First-principles data

compound & symmetry & theory & remark & ω$_{LO}$(q → 0) [cm-1] & experiment \\
\hline
kyawthuite (BiSbO$_4$) & C2/c & HSE06+D3 & the highest of several in any direction & 787 & - \\
S3 Zr1 & P2$_1$/m & HSE06+D3 & the highest of several in any direction & 557 & - \\
monoclinic LaVO$_4$ & - & r²SCAN0 & the highest of several in any direction & 990 & - \\
Nd1 O4 V1 & I4$_1$/amd & PBE+U & the highest of several in any direction & 916 & - \\
brucite Mg(OH)2 & P-3m1 & B3LYP & the highest of several in any direction & 3883 & - \\
Co2 O4 Zn1 & Fd$\bar{3}$m & r²SCAN+U & the highest of several & 736 & - \\
sulvanite Cu$_3$VS$_4$ & - & HSE06 & the highest of several & 476 & - \\
rock salt YbS & - & rev-vdW-DF2 & the same as its TO mode, since it is a metal in this method & 230 & zone-centre LO phonon = 272 cm⁻¹ (300 K) \\
K3SbS4 & Cmc21 & PBE & the highest of several in any direction & 371 & - \\
wurtzite CdS & P63mc & r²SCAN0 & the highest of several in any direction & 306 & zone-centre LO phonon = 305 cm⁻¹ (wurtzite, A1, approximate) \\
zircon-type ScPO$_4$ & - & revPBE+D3 & the highest of several in any direction & 1171 & - \\
Cl5 K1 Pb2 & P2$_1$/c & PBE & it relaxed far from the starting structure; the highest of several in any direction & 217 & - \\